Simulation summary

Substitutional W in cubic diamond (carbon) (charge -1, spin 1/2, about D2d symmetry, nucleus: C with 4 C at 1.50 to 1.56 Å, 2.58 Å from the atom with the most spin, mean of 4 alike) was studied in r2SCAN on HSE06 geometries (remark: in a test radical the isotropic part was over 25% off the all-electron value), where its isotropic ¹³C hyperfine coupling constant equals 60.6 MHz and its axial component b of the carbon-13 hyperfine tensor (A∥ = a + 2b) equals 2.37 MHz.
Within PBEsol on HSE06 geometries, C on N's site next to Hf on Al's site in wurtzite AlN in P63mc (charge +1, spin 1/2, about C3v symmetry, nucleus: Al with 4 N at 1.88 to 1.95 Å, 7.05 Å from the atom with the most spin) is found to have an e²qQ/h of ²⁷Al of 4.91 MHz and a Voronoi spin population of the atom of 0.001 electrons.
The reaction O-H* + (O)2Si(OEt)2* → (O)3Si(OEt)* + EtOH (later ligand exchange; following O-H* + Si(OEt)4 → O-Si(OEt)3* + EtOH and then O-H* + O-Si(OEt)3* → (O)2Si(OEt)2* + EtOH; the grafted Si is bonded to two O of the surface) on hydroxylated α-Al$_2$O$_3$ (0001) with a bridging OH density of 15.3 nm⁻² (1.37 nm² supercell) was studied in HSE06-D3(BJ)//r2SCAN+rVV10 (remark: r2SCAN+rVV10 missed its lab check on barriers), where its barrier height ΔE‡ equals 1.22 eV and its back-reaction barrier from the surface-bound products equals 0.70 eV.
Ag on Hf's site in monoclinic HfO2 in P21/c (charge +2, spin 1/2, about C1 symmetry, nucleus: Hf with 7 O at 2.02 to 2.24 Å, 2.15 Å from the atom with the most spin) was studied in hybrid DFT (HSE06) (remark: the isotropic part lacks core polarization), where its ¹⁷⁷Hf principal hyperfine coupling constant (smallest in magnitude) equals -17.5 MHz, its intermediate-magnitude principal value of the ¹⁷⁷Hf hyperfine tensor equals -18.7 MHz and its largest-magnitude principal value of the ¹⁷⁷Hf hyperfine tensor equals -19.8 MHz.